Simulation summary

In3Ga4As3Sb4 (R3m) by PET-OMAD-S (machine-learned potential) → formation energy -0.1 eV/atom